Simulation summary

compound	system	theory	remark	bond length N-H [Å]	bond length N-Si [Å]	bond length N-Si (to the adsorbate) [Å]	hydrogen-bond length from H to its acceptor (accepted from N) [Å]	hydrogen-bond length from H to its acceptor (donated to N) [Å]
(0001) surface of β-Si₃N₄ with NH₂ and NH coverages of 6.0 and 6.0 nm⁻²	surface N atom (bonded to H and Si, and to Si of the adsorbate; accepting an H bond from N, donating an H bond to N; level with the adsorbate-free surface's top heavy atom) beside the adsorbed product of the step N-H* + Si(nPr)(OMe)3 → N-Si(nPr)(OMe)2* + MeOH, coverage 0.67 per nm²	r²SCAN+rVV10	the product may have lower forms	1.03	1.73	1.70	2.40	1.97